Compound & Symmetry & Theory & Result \\
\hline
Li3Hf7Ir7Cu3Ga3Sb4 & R3 & r2SCAN & formation energy -0.69 eV per atom \\
Be3WN4 & Pmn21 & HSE06 & net magnetic moment 0.00 μB per atom \\